{"formula": "Cu3Au-type GeMn3", "case": "Co-on-Ge substitution (Co(Ge)), 1/8 substitution", "xc": "r²SCAN", "unit-cell parameter a [Å]": 3.793, "average bond length at the dopant site (12 nearest neighbors) [Å]": 2.637, "relative change in volume per atom [%]": 0.948}
{"formula": "orthorhombic SnTi3(1 1 0) surface", "case": "5.0 Å thick layer", "xc": "r²SCAN", "density of electronic states g(E) within roughly 0.2 eV on either side of the Fermi level [states/eV per atom]": 1.671}
{"formula": "BBi2Sc4", "sg": "I4/mmm", "xc": "HISS+SOC", "density of electronic states g(E) within roughly 0.2 eV on either side of the Fermi level [states/eV per atom]": 0.593}
{"formula": "Mg2SSe4Zn3", "sg": "R3m", "case": "neutral vacancy on the S sublattice (V(S)), 40-atom host supercell, chemical potentials taken from the elemental phases", "xc": "r2SCAN+D3(BJ)", "ΔEf [eV]": 4.13}